Calculated properties

## bare Ru(0001), one impact of a neutral 25 eV H atom, incident along the normal, aimed at a point 0.1 Å from the highest Ru atom, on a line that passes 0.10 Å from Ru at the top and 1.48 Å from Ru 2.0 Å below the top, slab at 0 K
r2SCAN molecular dynamics results
remark: not checked against measurements; the pseudopotentials make the closest collision's repulsion too high; one trajectory, not a mean; leaves out the loss to the electrons, which may be larger
outgoing angle of the reflected hydrogen atom with respect to the surface normal: 19 °
angle between the incoming and outgoing velocity vectors of the reflected hydrogen: 161 °

## clean Cu(111) surface, one impact of a neutral 5 eV H atom, θi = 0° from the normal, aim point 0.1 Å off the topmost Cu, impact parameter b = 0.10 Å (top Cu) and 1.36 Å (Cu, 2.1 Å deep), T_slab = 0 K
r2SCAN molecular dynamics results
remark: not checked against measurements; one trajectory, not a mean; leaves out the loss to the electrons, which may be larger
outgoing angle of the reflected hydrogen atom with respect to the surface normal: 17 °
angle between the incoming and outgoing velocity vectors of the reflected hydrogen: 163 °